formula, space group, method, result
Sc2MoRh9, P4/mmm, r²SCAN, nearest-neighbour Mo–Rh distance 2.67 angstrom; shortest Rh–Rh distance 2.67 angstrom; nearest-neighbour Sc–Rh distance 2.73 angstrom
Sr4SiAs4, P42/nmc, r²SCAN, band gap E_g neglecting spin-orbit coupling (r2SCAN) 0.68 eV